| Formula | Symmetry | Method | Result |
|---|---|---|---|
| Sr2NiF6 | P42/mnm, tetragonal | r2SCAN+U | net magnetization 0.16 T |
| NbFeCo | Imma, orthorhombic | r2SCAN | net magnetization 1.26 T; spin polarization at E_F 8 % |
| Ce2TiTaN5 | Cmc21, orthorhombic | r2SCAN | net magnetization 0.15 T; spin polarization at E_F 82 % |
| Ac2CoRhO6 | P21/c, monoclinic | r2SCAN+U | net magnetization 0.36 T; spin polarization at E_F -100 % |
| Ca4Ni3CoSi8O24 | P2 | r2SCAN+U | net magnetization 0.027 T |
| La2GdMg3Ir2Pd | Amm2, orthorhombic | r2SCAN | net magnetization 0.43 T; spin polarization at E_F 7 % |
| Ni5Pt4 | C2/m | r2SCAN | net magnetization 0.58 T; spin polarization at E_F -72 % |
| RaCe2EuO6 | Pmc21, orthorhombic | r2SCAN | net magnetization 0.49 T; spin polarization at E_F 100 % |
| Ca2Ni2In | Cmmm | r2SCAN | net magnetization 0.020 T; spin polarization at E_F -6 % |
| Hf3MnCo2 | P4/mmm, tetragonal | r2SCAN | net magnetization 0.16 T; spin polarization at E_F 61 % |
| Co2Fe3V(PO4)6 | P1, triclinic | r2SCAN+U | net magnetization 0.027 T |
| ScVCo | Imma | r2SCAN | net magnetization 0.14 T; spin polarization at E_F -1 % |